Calculated properties

## dried amorphous SiO2 substrate with exposed, strained silicon sites and 1.4 × 10¹⁴ free OH groups per cm², C atom (bonded to 3 H and C; one of 4 alike) of intact adsorbed Hf(NEtMe)4, surface concentration Γ = 0.69 nm⁻²
HSE06 ΔSCF on r2SCAN+rVV10 geometries results
remark: not checked against measurements; one small patch, and a learned potential made the glass; the surface is metastable, as it has a lower form; at best metastable, as a reacted form is lower
core-level C 1s binding-energy shift (relative to C bonded to 3 H and C in gaseous Hf(NEtMe)4): 0.11 eV

## bare monoclinic-phase HfO2 (001) substrate, C atom (in C2H3O; bonded to O and C, and to O of the surface) of reacted acetic acid (split into C2H3O (on Hf and O) and OH (on Hf)), surface concentration Γ = 0.95 nm⁻²
PBEsol ΔSCF on r2SCAN+rVV10 geometries results
remark: not checked against measurements; the surface is metastable, as it has a lower form; other products may be lower; less sure, as electrons probably drifted into a level that the hole pulls down
core-level C 1s binding-energy shift (relative to C bonded to 2 O and C in gaseous AcOH): -0.42 eV

## hydroxylated α-Al2O3(0001) surface with 15.3 bridging OH groups per nm², C atom (bonded to 3 H and Ga; one of 3 alike) of intact adsorbed GaMe3, surface concentration Γ = 0.73 nm⁻²
PBEsol ΔSCF on r2SCAN+rVV10 geometries results
remark: not checked against measurements
core-level C 1s binding-energy shift (relative to C bonded to 3 H and Ga in gaseous GaMe3): -1.58 eV

## Mo(110)-(2×1) with 0.5 ML of O in threefold hollow sites, C atom (bonded to 2 H, C and I) of intact adsorbed EtI, surface concentration Γ = 0.89 nm⁻²
RPBE ΔSCF on r2SCAN+rVV10 geometries results
remark: not checked against measurements
core-level C 1s binding-energy shift (relative to C bonded to 2 H, C and I in gaseous EtI, after adding the adsorbate-free surface's work function): -2.02 eV

## hydroxylated m-ZrO2(-111) at a bridging OH coverage of 4.5 nm⁻², C atom (in C5H7O2; bonded to 3 H and C; one of 2 alike) of reacted acetylacetone (enol) (split into C5H7O2 (on Zr) and H (on O)), surface concentration Γ = 0.75 nm⁻²
r2SCAN ΔSCF on r2SCAN+rVV10 geometries results
remark: not checked against measurements; other products may be lower
core-level C 1s binding-energy shift (relative to C bonded to 3 H and C in gaseous Hacac, 1.49 Å from its heavy neighbour): -1.36 eV
initial-state part of the C 1s shift (relative to C bonded to 3 H and C in gaseous Hacac, 1.49 Å from its heavy neighbour): 0.02 eV
final-state (screening) part of the C 1s shift (relative to C bonded to 3 H and C in gaseous Hacac, 1.49 Å from its heavy neighbour): -1.38 eV

## clean Ru(0001) surface, C atom (in C12H13Ru; bonded to 2 C and Ru, and to Ru of the surface) of reacted (benzene)(1,3-cyclohexadiene)ruthenium (split into C12H13Ru (on Ru) and H (on Ru)), surface concentration Γ = 0.99 nm⁻²
RPBE ΔSCF on r2SCAN+rVV10 geometries results
remark: not checked against measurements; other products may be lower
core-level C 1s binding-energy shift (relative to C bonded to H, 2 C and Ru in gaseous Ru(C6H6)(chd), 1.42, 1.43 and 2.13 Å from its heavy neighbours, after adding the adsorbate-free surface's work function): -0.70 eV

## Cl-terminated Si(100)-(2×1) (one Cl per dimer atom), C atom (in C2H6Ga; bonded to 3 H and Ga; one of 2 alike) of reacted GaMe3 (split into C2H6ClGa (with Cl from the slab, with no bond to the surface) and CH3 (on Si)), surface concentration Γ = 0.85 nm⁻²
HSE06 ΔSCF on r2SCAN+rVV10 geometries results
remark: not checked against measurements; other products may be lower
core-level C 1s binding-energy shift (relative to C bonded to 3 H and Ga in gaseous GaMe3): -0.36 eV

## bare NiSi(010), in the setting Pnma, whose b is the shortest axis, C atom (in C2H3O; bonded to O and C, and to Si and Ni of the surface) of reacted acetic acid (split into C2H3O (on Ni and Si) and OH (on Si)), coverage 0.89 per nm²
RPBE ΔSCF on r2SCAN+rVV10 geometries results
remark: not checked against measurements; the thin slab distorts; the surface is metastable, as it has a lower form; other products may be lower
core-level C 1s binding-energy shift (relative to C bonded to 2 O and C in gaseous AcOH, after adding the adsorbate-free surface's work function): -6.06 eV

## bare amorphous InGaZnO4, C atom (in C4H10Al; bonded to 2 H, C and Al; C-C 1.53 Å, C-Al 1.97 Å) of reacted AlEt3 (split into C4H10Al (on O) and C2H5 (on Ga)), coverage 0.86 per nm²
HSE06 ΔSCF on r2SCAN+rVV10 geometries results
remark: not checked against measurements; one small patch, and a learned potential made the glass; other products may be lower
core-level C 1s binding-energy shift (relative to C bonded to 2 H, C and Al in gaseous AlEt3): -0.65 eV

## Ir(111)-(2×2)-O (θ = 1/4, fcc sites), C atom (in C6H15O3Si; bonded to 2 H, O and C; C-O 1.45 Å, C-C 1.51 Å) of reacted Si(OEt)4 (split into C6H15O3Si (on Ir and O) and C2H5O (on Ir)), surface concentration Γ = 0.98 nm⁻²
r2SCAN ΔSCF on r2SCAN+rVV10 geometries results
remark: not checked against measurements; other products may be lower
core-level C 1s binding-energy shift (relative to C bonded to 2 H, O and C in gaseous Si(OEt)4, after adding the adsorbate-free surface's work function): -0.49 eV
initial-state part of the C 1s shift (relative to C bonded to 2 H, O and C in gaseous Si(OEt)4, after adding the adsorbate-free surface's work function): 1.78 eV
final-state (screening) part of the C 1s shift (relative to C bonded to 2 H, O and C in gaseous Si(OEt)4, after adding the adsorbate-free surface's work function): -2.27 eV

## clean β-Si3N4(0001) surface, C atom (bonded to 2 C and O, and to N of the surface) of intact adsorbed acetylacetone (enol), surface concentration Γ = 0.67 nm⁻²
HSE06 ΔSCF on r2SCAN+rVV10 geometries results
remark: not checked against measurements; the surface is metastable, as it has a lower form; at best metastable, as a reacted form is lower
core-level C 1s binding-energy shift (relative to C bonded to O and 2 C in gaseous Hacac, 1.31, 1.38 and 1.49 Å from its heavy neighbours): 0.93 eV

## AlN(0001) with NH3 adsorbed on a quarter of the first-layer Al atoms and NH2 on all the others, C atom (bonded to 3 H and Ga; one of 3 alike) of intact adsorbed GaMe3, surface concentration Γ = 1.00 nm⁻²
r2SCAN ΔSCF on r2SCAN+rVV10 geometries results
remark: not checked against measurements; the slab has an unscreened polarization field
core-level C 1s binding-energy shift (relative to C bonded to 3 H and Ga in gaseous GaMe3): -2.12 eV
initial-state part of the C 1s shift (relative to C bonded to 3 H and Ga in gaseous GaMe3): -1.03 eV
final-state (screening) part of the C 1s shift (relative to C bonded to 3 H and Ga in gaseous GaMe3): -1.09 eV

## clean Rh(111) surface, C atom (bonded to H and 2 C, and to Rh of the surface; one of 6 alike) of intact adsorbed benzene, surface concentration Γ = 1.01 nm⁻²
PBEsol ΔSCF on r2SCAN+rVV10 geometries results
remark: not checked against measurements
core-level C 1s binding-energy shift (relative to C bonded to H and 2 C in gaseous C6H6, after adding the adsorbate-free surface's work function): -0.76 eV